crystal  symmetry  case  theory  density of states within about 0.4 eV of the Fermi level [states/eV per atom]
TiNi4Cu  F-43m, No. 216  silver dopant on a copper site (AgCu), 1 in 4  LDA  0.766